Simulation summary

Compound & Symmetry & Functional & Total magnetic moment per atom [μB per atom] \\
\hline
Sc$_2$BrCl$_2$ & C2/m & DFT-r2SCAN & 0.00 \\